Calculated properties

compound & space group & case & method & result \\
\hline
Cd3F2Br2Cl2 & Fmmm & +1% uniaxial strain along [010] & DFT (PBEsol) & maximum first-shell F–neighbour separation r_max 2.115 Å; mean lateral strain ε_lat -0.238 % \\
monoclinic LiCoF4 & P21/c, no. 14 & -2% uniaxial strain parallel to [010] & DFT (PBE) & maximum first-shell F–neighbour separation r_max 2.035 Å; mean lateral strain ε_lat 0.658 % \\
monoclinic Nb2O2F3 & C2/c, no. 15 & biaxially strained by +2% in the (001) plane & DFT (PBEsol) & maximum first-shell F–neighbour separation r_max 2.114 Å; ε_zz (z normal to the (001) plane) -1.995 % \\
orthorhombic HfF2I2 & Cmmm, no. 65 & under an applied pressure of 0.5 GPa & PBE+D3(BJ) & maximum first-shell F–neighbour separation r_max 2.065 Å; volume strain ε_V -2.208 % \\
orthorhombic ordered Cd0.5Zn0.5HF & Cmmm, no. 65 & under an applied pressure of 15 GPa & DFT (PBEsol) & maximum first-shell F–neighbour separation r_max 1.905 Å; volume strain ε_V -14.04 % \\